fluorinated monoclinic HfO2(-111), with 18.3 F per nm², top Hf atom (originally bonded to already come out onto the surface, 6.3 Å from its site, and has 6 F) carrying 1 CH3CN, in a rebuilt form of the surface, 1.31 nm² cell by r²SCAN+rVV10 (remark: the surface has many rebuilt forms, and lower ones may exist; the surface is metastable, as it has a lower form) => Bader charge of the Hf atom 2.86 e, total Bader charge of the ligands 0.12 e, outward displacement of the Hf atom -0.57 Å, length of the Hf atom's shortest bond to the surface 2.09 Å, number of the Hf atom's remaining bonds to the surface 4